DFT results

With DFT (LDA), we obtain for Al3Mg [I4/mmm] (on the lattice of VAl3) a density of states within about 0.2 eV of the Fermi level of 0.338 states/eV per atom and a mean Fermi velocity of 12.78 10⁵ m/s.